| Formula | Space group | Functional | Result |
|---|---|---|---|
| WNbTi2C4 | No. 194 | DFT-r2SCAN | Fermi-surface variation of the superconducting energy gap Δ calculated with r2SCAN 41 %; intrinsic coherence length ξ_0 from r²SCAN 71 nm; λ_L (clean limit, r2SCAN) 84 nm; λ_ep⟨(ħω)²⟩ with the r²SCAN functional 1194 meV²; logarithmic average phonon frequency ω_log in r2SCAN 33.3 meV; J_d (clean limit) 20 MA/cm² |
| Pr4As3 | No. 220 | DFT-r2SCAN | Fermi-surface variation of the superconducting energy gap Δ calculated with r2SCAN 23 %; intrinsic coherence length ξ_0 from r²SCAN 27 nm; λ_L (clean limit, r2SCAN) 110 nm; λ_ep⟨(ħω)²⟩ with the r²SCAN functional 144 meV²; logarithmic average phonon frequency ω_log 10.8 meV |
| AlPtTm4 | No. 216 | DFT-r2SCAN | Fermi-surface variation of the superconducting energy gap Δ calculated with r2SCAN 20 %; intrinsic coherence length ξ_0 from r²SCAN 96 nm; λ_L (clean limit, r2SCAN) 129 nm; λ_ep⟨(ħω)²⟩ with the r²SCAN functional 81 meV²; logarithmic average phonon frequency ω_log in r2SCAN 9.0 meV |
| TiV5C6 | C2/m | DFT-r2SCAN | Fermi-surface variation of the superconducting energy gap Δ calculated with r2SCAN 55 %; superconducting coherence length in the clean limit 19 nm; λ_L (clean limit, r2SCAN) 56 nm; λ_ep⟨(ħω)²⟩ with the r²SCAN functional 1429 meV²; logarithmic average phonon frequency ω_log in r2SCAN 30.2 meV |
| Pb5Pt3Na2 | No. 36 | DFT-r2SCAN | Fermi-surface variation of the superconducting energy gap Δ calculated with r2SCAN 21 %; superconducting coherence length in the clean limit 196 nm; λ_L (clean limit, r2SCAN) 74 nm; λ_ep⟨(ħω)²⟩ with the r²SCAN functional 44 meV²; logarithmic average phonon frequency ω_log in r2SCAN 5.8 meV |
| ZrNb7 | R-3m | DFT-r2SCAN | Fermi-surface variation of the superconducting energy gap Δ calculated with r2SCAN 14 %; intrinsic coherence length ξ_0 from r²SCAN 7 nm; λ_L (clean limit, r2SCAN) 49 nm; λ_ep⟨(ħω)²⟩ with the r²SCAN functional 390 meV²; logarithmic average phonon frequency ω_log in r2SCAN 9.6 meV |
| Nb2B2C | P-3m1 | DFT-r2SCAN | Fermi-surface variation of the superconducting energy gap Δ calculated with r2SCAN 41 %; intrinsic coherence length ξ_0 from r²SCAN 74 nm; λ_L (clean limit, r2SCAN) 51 nm; λ_ep⟨(ħω)²⟩ with the r²SCAN functional 1234 meV²; logarithmic average phonon frequency ω_log in r2SCAN 31.8 meV; thermodynamic critical field μ₀H_c(T = 0 K) 68 mT |
| NbTi2CN2 | No. 160 | DFT-r2SCAN | Fermi-surface variation of the superconducting energy gap Δ calculated with r2SCAN 50 %; intrinsic coherence length ξ_0 from r²SCAN 104 nm; λ_L (clean limit, r2SCAN) 72 nm; λ_ep⟨(ħω)²⟩ with the r²SCAN functional 892 meV²; logarithmic average phonon frequency ω_log in r2SCAN 32.2 meV |
| Nb5C4N | No. 187 | DFT-r2SCAN | Fermi-surface variation of the superconducting energy gap Δ calculated with r2SCAN 51 %; intrinsic coherence length ξ_0 from r²SCAN 61 nm; clean-limit London penetration depth 88 nm; λ_ep⟨(ħω)²⟩ with the r²SCAN functional 1103 meV²; logarithmic average phonon frequency ω_log in r2SCAN 30.8 meV |
| AlNb6Ta | No. 139 | DFT-r2SCAN | Fermi-surface variation of the superconducting energy gap Δ calculated with r2SCAN 20 %; intrinsic coherence length ξ_0 from r²SCAN 27 nm; λ_L (clean limit, r2SCAN) 52 nm; λ_ep⟨(ħω)²⟩ with the r²SCAN functional 296 meV²; logarithmic average phonon frequency ω_log in r2SCAN 15.0 meV; J_d (clean limit) 138 MA/cm² |
| WV5Si2 | No. 31 | DFT-r2SCAN | Fermi-surface variation of the superconducting energy gap Δ calculated with r2SCAN 39 %; intrinsic coherence length ξ_0 from r²SCAN 3 nm; λ_L (clean limit, r2SCAN) 121 nm; λ_ep⟨(ħω)²⟩ with the r²SCAN functional 1023 meV²; logarithmic average phonon frequency ω_log in r2SCAN 25.5 meV |
| hcp Re | No. 194 | DFT-r2SCAN | Fermi-surface variation of the superconducting energy gap Δ calculated with r2SCAN 62 %; intrinsic coherence length ξ_0 from r²SCAN 80 nm; λ_L (clean limit, r2SCAN) 35 nm; λ_ep⟨(ħω)²⟩ with the r²SCAN functional 201 meV²; logarithmic average phonon frequency ω_log 13.7 meV |